Simulation summary

PdY in No. 63 / TPSS / density of states within about 0.2 eV of the Fermi level: 0.683 states/eV per atom / mean Fermi velocity: 4.720 10⁵ m/s
InPd2Sr in No. 194, +0.5% [11-20] uniaxial strain / HSE / density of states within about 0.2 eV of the Fermi level: 0.379 states/eV per atom / energy relative to the unstrained cell: 0.231 meV/atom / uniaxial stress, positive in tension: 0.617 GPa
L12 CuPt3 / GGA-PBEsol / density of states within about 0.2 eV of the Fermi level: 0.865 states/eV per atom / Drude plasma energy (mean over directions): 6.495 eV / resistivity times mean free path, ρλ (mean over directions): 6.841 10⁻¹⁶ Ω m² / energy relative to the Cmmm structure: 9.53 meV/atom
Ba2O in P4/nmm / optPBE-vdW / density of states within about 0.2 eV of the Fermi level: 0.750 states/eV per atom
Sc3CoAl3Ge2 in P-62m, +1.5% biaxial strain in the (10-10) plane / HSE / density of states within about 0.2 eV of the Fermi level: 0.210 states/eV per atom / energy relative to the unstrained cell: 5.607 meV/atom / mean in-plane stress, positive in tension: 3.451 GPa
L21 AlCo2Cr, +2% (001) biaxial strain, out-of-plane dimension fixed / r²SCAN / density of states within about 0.2 eV of the Fermi level: 0.647 states/eV per atom / mean Fermi velocity: 2.042 10⁵ m/s / spin polarisation near the Fermi level: 83.16 % / largest spin moment on one atom: 1.622 μB / energy relative to the unstrained cell: 12.78 meV/atom / mean in-plane stress, positive in tension: 8.541 GPa
Au5Mn in No. 189 / TM / density of states within about 0.2 eV of the Fermi level: 0.411 states/eV per atom / spin polarisation near the Fermi level: -28.73 % / largest spin moment on one atom: 4.044 μB
TiIrAs in P-62m / LDA (VWN) / density of states within about 0.2 eV of the Fermi level: 0.836 states/eV per atom
CrCuNb2 in No. 225 / HSE / density of states within about 0.2 eV of the Fermi level: 0.568 states/eV per atom
Ba2Cd4P2SbAs in I4mm, on the lattice of Ba2Ca4P2SbAs / DFT-LDA / density of states within about 0.2 eV of the Fermi level: 0.353 states/eV per atom
Fe4MgTi in No. 216 / GGA-PBEsol (remark: doubtful) / density of states within about 0.2 eV of the Fermi level: 0.723 states/eV per atom / spin polarisation near the Fermi level: 22.93 % / shear modulus (Hill average): 94.28 GPa / Young's modulus (Hill average): 237.7 GPa / elastic constant C11: 268.9 GPa / elastic constant C12: 113.4 GPa
Au2LaSi2Zn in No. 164 / GGA-PBEsol / density of states within about 0.2 eV of the Fermi level: 0.396 states/eV per atom / Drude plasma energy (mean over directions): 4.270 eV / Drude plasma energy (in the basal plane): 4.074 eV / Drude plasma energy (along c): 4.638 eV / resistivity times mean free path, ρλ (mean over directions): 16.90 10⁻¹⁶ Ω m² / resistivity times mean free path, ρλ (in the basal plane): 19.09 10⁻¹⁶ Ω m²
CTa2Zn in No. 160 / HSE / density of states within about 0.2 eV of the Fermi level: 0.277 states/eV per atom / mean Fermi velocity: 3.912 10⁵ m/s
Mn2GaSi in P4/mmm / LDA+SOC / density of states within about 0.2 eV of the Fermi level: 0.749 states/eV per atom / largest spin moment on one atom: 1.833 μB / largest orbital moment on one atom, in size: 0.028 μB
Au4SnZn3 in No. 229 / HSE / density of states within about 0.2 eV of the Fermi level: 0.252 states/eV per atom
CuMgZnZr in No. 216 / SCAN / density of states within about 0.2 eV of the Fermi level: 0.385 states/eV per atom / mean Fermi velocity: 6.409 10⁵ m/s
CoCu2S4Sn in No. 121 / DFT-LDA (remark: not the ground state) / density of states within about 0.2 eV of the Fermi level: 0.557 states/eV per atom / spin polarisation near the Fermi level: -65.70 % / largest spin moment on one atom: 2.037 μB
RuY3Zn2 in No. 123 / WC / density of states within about 0.2 eV of the Fermi level: 0.831 states/eV per atom
PdZn3 in No. 194 / optB86b-vdW / density of states within about 0.2 eV of the Fermi level: 0.293 states/eV per atom
BiEr2Te in No. 166 / WC / density of states within about 0.2 eV of the Fermi level: 9.107 states/eV per atom / mean Fermi velocity: 0.188 10⁵ m/s / spin polarisation near the Fermi level: -98.71 % / largest spin moment on one atom: 2.429 μB
VIr3 in Pm-3m, +3% uniaxial strain along [001], other dimensions held / optB88-vdW / density of states within about 0.2 eV of the Fermi level: 0.610 states/eV per atom / mean Fermi velocity: 4.516 10⁵ m/s / energy relative to the unstrained cell: 19.59 meV/atom / uniaxial stress, positive in tension: 14.42 GPa
Hf3N4Zr in No. 47 / GGA-PBEsol / density of states within about 0.2 eV of the Fermi level: 0.303 states/eV per atom / shear modulus (Hill average): 168.2 GPa / Young's modulus (Hill average): 420.6 GPa / Poisson's ratio (Hill average): 0.250 / longitudinal speed of sound in a polycrystal: 6.401 km/s / transverse speed of sound in a polycrystal: 3.696 km/s
CuSnS3 in R-3, -2.25% uniaxial strain along [0001] / optB88-vdW / density of states within about 0.2 eV of the Fermi level: 0.758 states/eV per atom
C2NbW2Zr in No. 6 / HISS / density of states within about 0.2 eV of the Fermi level: 0.312 states/eV per atom